Computed values

Task: estimate the DFT (PBEsol) result for the band of the Si-O stretch of O bonded to Hf and Si (mixed with the Hf-O stretch of O bonded to Hf and Si; one mode per cell) at the reacting site after the step O-H* + HfCp(NMe2)3 → O-Hf(C5H5)(NMe2)2* + HNMe2 on OH-terminated α-cristobalite SiO2(101) with 4.9 single Si-OH groups per nm² (1.6 nm² cell) (remark: not checked against measurements; the product may have lower forms; rough, from few k-points).
Answer: infrared band strength per cell, summed over the two in-plane axes 250 km/mol

Task: estimate the ωB97M-V/SMD//B3LYP-D4 with no outer waters result for the [Ag(C2O4)(OH)]²⁻ anion in water (linear, singlet, ligand bound by 1 carboxyl O; ligand, in any protonation state: oxalate).
Answer: Wiberg index of the silver–carboxyl oxygen bond 0.23 and Ag-OH bond order (Wiberg) 0.31

Q: What does harmonic transition-state theory on RPBE//rev-vdW-DF2 give for the reaction Al(C2H5)3* + ZrCpCl3* → Al(C2H5)3Cl* + ZrCpCl2* on Al-terminated D023-ZrAl3(110)?
A: The common logarithm of the rate constant of the forward reaction in s⁻¹ per site, at 200 °C and unit coverages is 5.2, the common logarithm of the rate constant of the forward reaction in s⁻¹ per site, at 300 °C and unit coverages is 6.6, the common logarithm of the rate constant of the forward reaction in s⁻¹ per site, at 400 °C and unit coverages is 7.5 and the log10 k_b (s⁻¹ per site, unit coverages) at 300 °C is 0.3.

Task: estimate the DFT (r2SCAN) result for an O atom (bonded to 3 Ga; 3.15 Å from the defect) at an O vacancy holding one H (charge +1; as H on metal; the missing O was bonded to 3 Ga; nearest metals Ga at 1.9 Å, Ga at 2.2 Å, Ga at 2.6 Å, Ga at 2.7 Å and Ga at 2.9 Å) in amorphous form of Ga2O3 (remark: not checked against measurements; a learned potential made the glass; without the cell's charged background, about 0.2 eV higher per unit of positive charge; with the core hole its sign may differ).
Answer: initial-state oxygen 1s core-electron binding energy minus its mean value in the film without defects -0.21 eV and O 1s binding energy shift without final-state effects, relative to the same atom in the absence of the defect -0.05 eV